- reaction AlCpI* → AlI* + (Cp)* on Al-terminated θ-CuAl2(001): optB88-vdW//rev-vdW-DF2 (remark: this method puts whole depositions too far uphill) reaction energy at infinite separation of the adsorbed species 0.00 eV
- reaction Rh(C2H4)2(acac)(g) + 5/2 H2(g) → Rh(s) + 2 C2H4(g) + 2 CO(g) + 3 CH4(g), acac: acetylacetonate: ωB97M(2) with measured sublimation enthalpies (remark: the same calculation in ωB97M-V missed its lab check) enthalpy of reaction at 298 K -0.80 eV
- TiH₂ + H⁺ dissociation channel of the isolated, rearranged TiH₃⁺ ion: ωB97M-V//ωB97X-D3(BJ) (remark: not checked against measurements) 0 K dissociation energy 8.91 eV
- gas-phase reaction Hf(NMe2)3(OH) → Hf(NMe2)3 + OH: a collision-limit estimate on CCSD(T)//PBE0-D3(BJ) (remark: not checked against measurements) log10 of the upper-bound first-order rate constant (s⁻¹) in the high-pressure limit at 200 °C -44.6, log10 of the upper-bound first-order rate constant (s⁻¹) in the high-pressure limit at 300 °C -33.9, log10 of the upper-bound first-order rate constant (s⁻¹) in the high-pressure limit at 400 °C -26.4
- electron-induced heterolytic cleavage WOBr → WBr⁺ + O⁻ in the gas phase: ωB97M-V//ωB97X-D3(BJ) (remark: not checked against measurements) thermochemical threshold E_th(0 K) 13.77 eV
- initially bare CoSi2(111), ending in a Si-Co-Si trilayer, after adsorbing 24.6 F per nm², reaction 1/2 F2(g) → F(surface), 1.10 nm² cell: RPBE//r2SCAN+rVV10 (remark: not checked against measurements; a rebuilt layer, which a real surface needn't reach) mean ΔE_rxn from zero up to this coverage -3.49 eV, mean energy of reaction for raising the coverage from 16.4 per nm² to this value -3.21 eV
- otherwise Cl-covered Si(001)-2×1, reaction CH3* + H* → CH4(g) (recombinative desorption) at the two atoms of one dimer (Si-CH3 and Ge-H), 2.36 nm² cell: r2SCAN+rVV10 (remark: its k-points omit Γ, so the gap may be too wide; other bonds change too; the surface rearranged as it relaxed) highest occupied level of the slab relative to the vacuum level after the reaction and removal of any gaseous product -6.19 eV, vacuum-referenced LUMO level of the slab after the step and desorption of any gaseous product -4.97 eV
- MgO (Fm-3m), Mn on Mg's site, charge +2, 3 unpaired electrons, no free-carrier scattering, 1e20 defects/cm³: PBEsol (partly with r2SCAN force constants) + T-matrix and Boltzmann transport (remark: the same calculation in r2SCAN missed its lab check on dopants that give free carriers; leaves out scattering by the defect's spin or reorientation) mean inverse phonon lifetime at 2 THz from the defect mass difference alone 0.19 ns⁻¹, mean inverse phonon lifetime at 3 THz from the defect mass difference alone 1.3 ns⁻¹, mean inverse phonon lifetime at 4 THz from the defect mass difference alone 6.5 ns⁻¹, mean inverse phonon lifetime at 6 THz from the defect mass difference alone 120 ns⁻¹, mean inverse phonon lifetime at 8 THz from the defect mass difference alone 36 ns⁻¹, mean inverse phonon lifetime at 12 THz from the defect mass difference alone 17 ns⁻¹
- ordered Ge₀.₂₅Si₀.₇₅ (P4̄m2, #115), hydrogen incorporated on the germanium sublattice, an ordered alloy: HSE (remark: a further charge may be stable; this method missed its lab check) most positive thermodynamically stable charge state 0.00 e, lowest thermodynamically stable charge state -1 e
- a-Al₂O₃/a-InGaZn₄O₇ interface with a nearby oxygen vacancy, 2.6 Å into the amorphous InGaZn4O7 from interface 2, total charge +1, reaction: H in the O vacancy → the vacancy + H on a nearby anion: r2SCAN + harmonic transition-state theory (remark: one path at one site in one model; the products have a lower arrangement; only H's modes are counted; no tunnelling; not checked against measurements) KIE (k_H/k_D) of the reverse reaction at 125 °C 5.6, KIE (k_H/k_D) of the reverse reaction at 400 °C 2.8
- OH-covered wurtzite ZnO(0001) with 5.6 bridging OH groups per nm², reaction O-H* + SiMe3(NMe2) → O-SiMe3* + HNMe2 (first ligand exchange), 1.08 nm² cell: r2SCAN+rVV10 (remark: a more strongly bound state lies off this path; the polar slab has an unscreened field) change in activation energy on including ZPE, with the adsorbed state as the initial state -0.03 eV, change in the pre-reaction adsorption energy on including ZPE 0.02 eV
- single Cu adatom on Bi-substituted Mo(110) (Bi in 1/4 of the top layer): transition-state theory on PBEsol with r2SCAN+rVV10's prefactor (remark: not checked against measurements; the added element's arrangement is assumed) hopping rate per path in the easiest direction at 25 °C 1.7 s⁻¹, hopping rate per path in the easiest direction at 100 °C 610 s⁻¹, hopping rate per path in the easiest direction at 250 °C 500000 s⁻¹, hopping rate per path in the easiest direction at 400 °C 2.1e+07 s⁻¹
- gaseous SnMe3(NEt2), name: (diethylamido)trimethyltin: binary-encounter-Bethe (BEB) theory on Hartree-Fock orbitals with an ωB97M-V threshold (remark: not checked against measurements) 8 eV total electron ionisation (EI) cross-section 0.121 Å², 10 eV total electron ionisation (EI) cross-section 0.577 Å², 12 eV total electron ionisation (EI) cross-section 1.35 Å², 15 eV total electron ionisation (EI) cross-section 3.36 Å², 20 eV total electron ionisation (EI) cross-section 9.23 Å², 30 eV total electron ionisation (EI) cross-section 17.7 Å²
- ferroelectric LiNbO3 (R3c), interstitial Al, with the pure elements as reservoirs: HSE (remark: a lower state may be missing; the guest may have taken a host atom's site; not checked against measurements) ΔH_f (E_F = E_VBM + E_g/2) -5.41 eV, ground-state defect charge for E_F − E_V = E_g/2 3 e, E_form at the VBM (q = +3) -13.26 eV, E_form at the VBM (q = +2) -8.85 eV, E_form at the VBM (q = +1) -3.86 eV
- formation of SiH₃N(CH₂)(CH₃) and H₂O from SiH₃N(CH₃)₂ and OH via gas-phase abstraction: PBE0-D3(BJ)//ωB97X-D3(BJ) molar reaction enthalpy Δ_rH at T = 298 K -109.2 kJ mol⁻¹
- ZrB₂ (zirconium diboride) (P6/mmm, #191), ruthenium incorporated on the zirconium sublattice, rich limits set by the pure elements or spontaneous vacancies, ignoring other compounds: PBEsol on r2SCAN geometries (remark: not checked against measurements; may not be converged with the cell's size) Ru impurity formation energy in the Zr-rich limit, referenced to bulk Ru 4.54 eV, Ru impurity formation energy in the B-rich limit, referenced to bulk Ru 1.29 eV
- perovskite SrTiO₃/SrSnO₃ (111) superlattice, 1 and 1 cation planes in turn, stress-free, space group P21/c: HSE06 on r2SCAN+rVV10 geometries (remark: not checked against measurements) theoretical E_g 4.8 eV
- adsorbed CH₂NH on Ru(0001): rev-vdW-DF2 (remark: this method missed its lab check) surface binding energy of the adsorbate, E_b (negative if bound) -1.95 eV, formation energy taking CH₄(g), NH₃(g) and H₂(g) as reference states 0.46 eV
- AlN (wurtzite), Sr content 25% and Zr content 25% of cation sites, stress-free, one quasi-random Al24Sr12Zr12N48 cell: r2SCAN+rVV10 longitudinal acoustic velocity along c (open circuit) 6.18 km/s
- reactant complex of the gas-phase reaction Hf(CH3O)(MeCp)2(CH3) + C6H5OH → Hf(OC6H5)(CH3O)(MeCp)(CH3) + MeCpH, singlet; second reactant: a molecular model of a phenolic hydroxyl; surface modeled: an oxidised carbon mask, or a resist; MeCpH: 1-methylcyclopentadiene: ωB97X-D3(BJ) entropy relative to the separated reactants at 298 K and 1 bar -186.8 J/(mol K), sum of Hirshfeld charges on the atoms of the first reactant 0.08 e
- two-atom system of uncharged Li and As in free space, lowest electronic state found, relative to the separate atoms: scalar-relativistic Hartree-Fock (remark: not checked against measurements) interaction energy ΔE_int at 0.35 Å 576.0 eV, interaction energy ΔE_int at 0.4 Å 422.2 eV, interaction energy ΔE_int at 0.45 Å 317.5 eV, interaction energy ΔE_int at 0.5 Å 241.0 eV, interaction energy ΔE_int at 0.6 Å 140.0 eV, interaction energy ΔE_int at 0.7 Å 83.56 eV
- HfAl₂O₅ (amorphous), reaction Al-O + HF → Al-F + H-O of one molecule with one Al-O bond, lowest found in a search over such bonds: r2SCAN on r2SCAN+rVV10 geometries (remark: the same calculation in r2SCAN+rVV10 missed its lab check on reaction energies; a learned potential made the glass; the search is unsure in glasses with a metal; includes a lasting rearrangement of the glass) overall reaction energy from the free gas molecule and guest-free glass to the product (negative if downhill) -1.51 eV
- Co (P63/mmc), Cu on Co's site at the prismatic ⟨a⟩ edge dislocation, Burgers vector 1/3⟨11-20⟩, line along [0001], glide plane (1-100), one defect per 8.2 Å of line: RPBE shortest interatomic distance to Cu in the bulk crystal 2.52 Å, Löwdin atomic charge on Cu (bulk) 0.40 e, Hirshfeld μ(Cu), bulk site 0.11 Bohr magnetons
- a-Si₃N₄ with 4.3 NH₂/nm² and 4.3 NH/nm², reaction N-H* + MoO2(acac)2 → N-MoO2(acac)* + Hacac (MoO2(acac)2 = bis(acetylacetonato)dioxomolybdenum) at a full inhibitor layer of acetylacetone (enol) (bound by Hacac + NH2* → C5H7O2* + NH3; 3.4 per nm²), 1.16 nm² cell: optB88-vdW//r2SCAN+rVV10 (remark: not checked against measurements; from a constrained structure, not a true saddle; its edge-sharing tetrahedra may be unusually reactive; one patch of a glass that a learned potential made; the slab has a lower form) saddle-point energy relative to the isolated reactants 3.43 eV, ΔE_TS = E_TS(with inhibitor) − E_TS(without inhibitor), best site on each surface 4.08 eV